| compound | space group | theory | result |
|---|---|---|---|
| C28H16N10NiS4 | I-4 | r²SCAN+rVV10 | ΔE to next VB (same spin) 0.26 eV; ΔE to VB top of opposite spin 0.21 eV |
| PuO2(O2)·4H2O | C2/c, no. 15 | r²SCAN+rVV10 | ΔE to next VB (same spin) 0.00 eV; ΔE to VB top of opposite spin 0.08 eV |
| CuAuF4 | P-1 | r²SCAN | ΔE to next VB (same spin) 0.04 eV |
| SnVO4 | I41md | r²SCAN+U | ΔE to next VB (same spin) 0.16 eV |
| Cs2U3(HPO3)4(PO4)2 | C2/m, no. 12 | r²SCAN+U | ΔE to next VB (same spin) 0.00 eV; ΔE to VB top of opposite spin 1.78 eV |
| LiGd2OsO6 | P21/c | r²SCAN | ΔE to next VB (same spin) 0.00 eV |
| C10H18Cl4CoN2O2 | P-1, no. 2 | r²SCAN+rVV10 | ΔE to next VB (same spin) 0.01 eV; ΔE to VB top of opposite spin 0.77 eV |
| MnInAlTe4 | I-4, no. 82 | r²SCAN+rVV10 | ΔE to next VB (same spin) 0.06 eV |
| Pb2VF8 | C2/m, no. 12 | r²SCAN+U | ΔE to next VB (same spin) 0.83 eV |
| Ca7RhN6 | Ibam | r²SCAN | ΔE to next VB (same spin) 0.00 eV |
| AgCu5F12 | P-1, no. 2 | r²SCAN | ΔE to next VB (same spin) 0.02 eV |
| RuC4O4F6 | P-1, no. 2 | r²SCAN+rVV10 | ΔE to next VB (same spin) 1.43 eV; ΔE to VB top of opposite spin 0.44 eV |
| Sm5Ir2O12 | C2/m, no. 12 | r²SCAN | ΔE to next VB (same spin) 0.39 eV |
| K3CeU2Te6 | C2/m, no. 12 | r²SCAN+rVV10 | ΔE to next VB (same spin) 0.00 eV |
| Fe10O9F11 | Pm | r²SCAN+U | ΔE to next VB (same spin) 1.19 eV; ΔE to VB top of opposite spin 0.88 eV |
| Cs2NpF8 | I4/mmm, no. 139 | r²SCAN | ΔE to next VB (same spin) 1.36 eV; ΔE to VB top of opposite spin 1.45 eV |
| NaCr3Se3 | P63/m | r²SCAN | ΔE to next VB (same spin) 0.03 eV |
| GaPuCl5 | C2/c, no. 15 | r²SCAN+rVV10 | ΔE to next VB (same spin) 0.03 eV |
| C10H6Br4Cl2CoN2 | P-4b2, no. 117 | r²SCAN+rVV10 | ΔE to next VB (same spin) 0.00 eV |
| Na3Pb2NpS6 | C2/m, no. 12 | r²SCAN | ΔE to next VB (same spin) 0.08 eV |
| K2AgVCl6 | C2/m | r²SCAN+U+rVV10 | ΔE to next VB (same spin) 0.00 eV |
| clinopyroxene NaGe2VO6 | - | r²SCAN+U | ΔE to next VB (same spin) 0.02 eV |
| CrSeS | P-3m1 | r²SCAN+rVV10 | ΔE to next VB (same spin) 0.11 eV |
| Na3Sr2WO6 | C2/m, no. 12 | r²SCAN+U | ΔE to next VB (same spin) 2.20 eV |
| RbCuCoCl4 | P21/m | r²SCAN+U+rVV10 | ΔE to next VB (same spin) 0.04 eV |
| Rb2GdDyO4 | P-3m1, no. 164 | r²SCAN | ΔE to next VB (same spin) 0.00 eV |
| AgCrO4 | C2/m | r²SCAN+rVV10 | ΔE to next VB (same spin) 0.00 eV |
| CrTiNbO6 | P42nm, no. 102 | r²SCAN+U | ΔE to next VB (same spin) 0.00 eV |
| SnTcF6 | R-3 | r²SCAN | ΔE to next VB (same spin) 0.21 eV |
| KMgUBr6 | P-31c | r²SCAN+U | ΔE to next VB (same spin) 0.00 eV; ΔE to VB top of opposite spin 2.41 eV |
| C22H32CuF2N4O6 | P-1, no. 2 | r²SCAN+rVV10 | ΔE to next VB (same spin) 0.83 eV; ΔE to VB top of opposite spin 0.34 eV |
| Tl2TaBr2Cl4 | C2/m, no. 12 | r²SCAN+rVV10 | ΔE to next VB (same spin) 2.43 eV |